First-principles data

According to r²SCAN+rVV10, triclinic C14H32Cl8Fe2N4O6 (P-1) has an electron density-of-states effective mass of 27 mₑ, an effective density of states in the conduction band at 300 K of 3.5e+21 cm⁻³, an energy offset of the next same-spin conduction band of 0.00 eV, a density of states effective mass of holes of 12 mₑ, a valence band effective density of states N_v at 300 K of 1.1e+21 cm⁻³ and a ΔE to next VB (same spin) of 0.00 eV.
According to r²SCAN, trigonal La2AgIn3 (P3m1) has a zz component of the Ag electric-field-gradient tensor in its principal axis system of 6.99 ×10²¹ V/m² and an electric field gradient asymmetry η at the silver nucleus of 0.00.
According to r²SCAN+rVV10, triclinic K2AuSbCl6 (P1) has a zz component of the Sb electric-field-gradient tensor in its principal axis system of 4.89 ×10²¹ V/m², an electric field gradient asymmetry η at the antimony nucleus of 0.92, an unsigned quadrupole coupling constant (QCC) of Sb of 64.2 MHz and a highest-frequency Sb NQR line of 17.2 MHz.
According to HSE, triclinic CaNbF6 (P-1) has a calculated band gap of 2.24 eV.
At the r²SCAN level, trigonal LiCeCu2P2 (P-3m1) shows a mean atomic volume of 15.8 Å³/atom.
At the r²SCAN level, La2Rh2Ir3B4 (Fmmm) shows an unscreened Drude plasma energy of 2.75 eV, a minimum unscreened plasma energy over polarizations of 1.76 eV, a lowest plasmon energy of 13.34 eV, a solar absorptance at zero transmittance of 49 %, a luminous transmittance T_lum for a 10 nm thin film of 23 % and a hyperbolic bandwidth of 0.04 eV.
At the r²SCAN+U level, tetragonal AgMnF6 (I4/mmm) shows an average QTAIM charge of Ag of 1.48 e, an average QTAIM charge of Mn of 2.28 e and an average QTAIM charge of F of -0.63 e.
At the r²SCAN level, Ni6Pt (C2/m) shows a ΔH_f of -0.02 eV per atom.
At the r²SCAN level, monoclinic V6C5 (C2/m) shows an elastic stiffness constant C44 of 191 GPa, an elastic stiffness constant C55 of 203 GPa, an elastic stiffness constant C66 of 180 GPa, an elastic stiffness constant C15 of -6.6 GPa, an elastic stiffness constant C25 of 14.3 GPa and an elastic stiffness constant C35 of 0.8 GPa.
According to r²SCAN+rVV10, monoclinic AuNb4P2S20 (C2/c) has a mean atomic volume of 22.4 Å³/atom.
According to r²SCAN, Li2B24C (P-4n2) has an unscreened Drude plasma energy of 2.51 eV, a minimum unscreened plasma energy over polarizations of 1.78 eV, a solar absorptance at zero transmittance of 68 %, a luminous transmittance T_lum for a 10 nm thin film of 76 %, a hyperbolic bandwidth of 0.12 eV and a mean interband ε″ (800–2500 nm) of 9.9.
According to r²SCAN, orthorhombic Y3Co2Sn7 (Cmmm) has a DOS at the Fermi level of 0.54 per eV per atom.
According to r²SCAN, tetragonal Ag4As (I4/m) (remark: metallic, and in good metals electrons carry most of the heat) has a bulk-to-shear modulus ratio of 4.89, a longitudinal sound velocity v_L of 3.61 km s⁻¹, a shear wave velocity of 1.45 km s⁻¹, an average sound speed v_avg of 1.64 km s⁻¹, a Debye temperature θ_D of 187 K and a minimum lattice contribution to the thermal conductivity of 0.53 W/mK.
According to r²SCAN+rVV10, GaSeI (Pca21) has a ΔH_f of -0.64 eV per atom.
At the r²SCAN level, rhombohedral CaCu9In2 (R-3m) shows a volume-normalized absorption cross section of a small nanosphere in water (400–700 nm) of 19 μm²/μm³ and a volume-normalized absorption cross section of a small nanosphere in water (700–1350 nm) of 2.8 μm²/μm³.
According to r²SCAN, tetragonal Sc7Sn3N2 (I4/mmm) has a bulk modulus K of 97 GPa.
At the r²SCAN level, trigonal Li5Zn2Al2 (P-3m1) shows an unsigned quadrupole coupling constant (QCC) of Al of 1.80 MHz and a highest-frequency Al NQR line of 0.539 MHz.
At the r²SCAN level, tetragonal RbKGa3 (I4/mmm) shows a m_e* (∥ ab) of 0.19 mₑ and an electron mass parallel to the c-axis of 0.41 mₑ.
According to r²SCAN, orthorhombic Y5Sc5Sn6 (Amm2) has a plasma energy ħω_p of 1.67 eV, an rms electron group velocity at E_F of 2.37 ×10⁵ m/s, a product of resistivity and mean free path of 45.3 ×10⁻¹⁶ Ω m², a plasma frequency along the direction where it is lowest of 1.55 eV, a max. plasma freq. of 1.72 eV and a ρ × λ (best axis) of 39.4 ×10⁻¹⁶ Ω m².
At the r²SCAN level, SrLaAgSi3 (Fmmm) shows a worst-axis ρ_0λ of 46.8 ×10⁻¹⁶ Ω m².
According to r²SCAN+rVV10, TlAg2BiI6 (R3) has a mean atomic volume of 37.6 Å³/atom.
According to r²SCAN, IrPt3Sn4 (P2/m) has a reflectance at 450 nm of 51 %, a reflectance at 550 nm of 53 %, a reflectance at 633 nm of 57 % and a reflectance at 650 nm of 57 %.
According to r²SCAN shifted to the HSE06 gap, monoclinic Na2Er2B2TeO10 (P21/c) (remark: 4f levels left out) has a threshold energy for direct absorption of 1 per micrometer of 5.53 eV, a calculated onset energy in excess of the band gap E_g of 0.48 eV, a threshold energy for direct absorption of 10 per micrometer of 5.94 eV, an optical absorption coefficient for vertical transitions at a wavelength of 589 nm of 0.00 per μm and an ideal PCE at 0.5 μm absorber thickness (direct transitions only) of 0.0 %.
At the r²SCAN level, Tl2Ba2CuO6 (Cmce) shows a ΔH_f of -1.60 eV per atom.